Computed values

Rb2YBiS4 (P2/m) by r²SCAN+rVV10 => electron mass (along b) 0.23 m_e, electron mass (at 8° from the normal to the bc plane) 0.57 m_e, electron mass (at 8° from c) 1.9 m_e